Calculated properties

MgLaAuAl (F-43m, cubic) by revPBE => elastic constant C44 21.92 GPa, Poisson's ratio (Hill average) 0.360, longitudinal speed of sound in a polycrystal 3.452 km/s, transverse speed of sound in a polycrystal 1.615 km/s, elastic Debye temperature 188.4 K
Sc2ZnGeO6 (R3, rhombohedral) by SevenNet-l3i5 (machine-learned potential) => elastic constant C44 56.91 GPa, Poisson's ratio (Hill average) 0.259
SnGe3S6Se2 (R-3m, rhombohedral) by PET-OMAD-S (machine-learned potential) => elastic constant C44 27.06 GPa, highest zone-centre vibration of the computed cell 330.7 cm⁻¹, energy of mixing from Sn2S3Se and Ge2S3Se in the R-3m structure 7.575 meV/atom, Poisson's ratio (Hill average) 0.233, longitudinal speed of sound in a polycrystal 4.420 km/s, transverse speed of sound in a polycrystal 2.607 km/s
ScAl3O6 (R3, rhombohedral) by PBEsol => elastic constant C44 116.6 GPa, highest zone-centre vibration of the computed cell 707.8 cm⁻¹, Poisson's ratio (Hill average) 0.268, longitudinal speed of sound in a polycrystal 9.730 km/s, transverse speed of sound in a polycrystal 5.476 km/s, elastic Debye temperature 864.7 K
Cd3Hg2S4Se (R3m) by MACE-MPA-0+D3(BJ) (machine-learned potential) => elastic constant C44 10.07 GPa
Be5Hf (P6/mmm) by PET-OMAD-S (machine-learned potential) => elastic constant C44 149.5 GPa, Poisson's ratio (Hill average) 0.160, longitudinal speed of sound in a polycrystal 6.451 km/s, transverse speed of sound in a polycrystal 4.105 km/s, elastic Debye temperature 622.5 K
WGeSi (P4/nmm, tetragonal) by PET-MAD-S 1.6 (machine-learned potential) => elastic constant C44 153.1 GPa
ordered InAs0.8Sb0.2 (I-4m2, tetragonal) by PBEsol => elastic constant C44 31.94 GPa, Poisson's ratio (Hill average) 0.298, Vickers hardness (empirical estimate) 3.695 GPa, longitudinal speed of sound in a polycrystal 3.896 km/s, transverse speed of sound in a polycrystal 2.089 km/s, elastic Debye temperature 224.8 K
Ta2VN3 (P-6, hexagonal) by PET-MAD-S 1.6 (machine-learned potential) => elastic constant C44 163.8 GPa, Poisson's ratio (Hill average) 0.254
Cd3Pr (Fm-3m, cubic) by PBE (remark: not the ground state) => elastic constant C44 24.53 GPa, largest spin moment on one atom 2.118 μB, Poisson's ratio (Hill average) 0.352, longitudinal speed of sound in a polycrystal 2.892 km/s, transverse speed of sound in a polycrystal 1.382 km/s, elastic Debye temperature 158.4 K
Sc2TaNbN4 (P-6m2, hexagonal) by PBE (remark: doubtful) => elastic constant C44 184.6 GPa, Poisson's ratio (Hill average) 0.214, longitudinal speed of sound in a polycrystal 8.068 km/s, transverse speed of sound in a polycrystal 4.869 km/s, elastic Debye temperature 722.9 K
Co4CuAg3 (P-6m2, hexagonal) by EAM (force field) => elastic constant C44 35.54 GPa, highest zone-centre vibration of the computed cell 248.1 cm⁻¹, energy of mixing from CoAg and CoCu in the P-6m2 structure 18.66 meV/atom